DFT results

Within r²SCAN, PtCoO2/H-terminated diamond(001) is found to have an interface energy of -0.26 J/m².
dinickel silicide/c-BN(110) was studied in r²SCAN, where its interface energy equals 3.85 J/m².
Within r²SCAN, WN on 4H-SiC(0001) is found to have an interface energy of -0.70 J/m².
Y3Si5/aluminum nitride (000-1) was studied in r²SCAN, where its interface energy equals 1.39 J/m².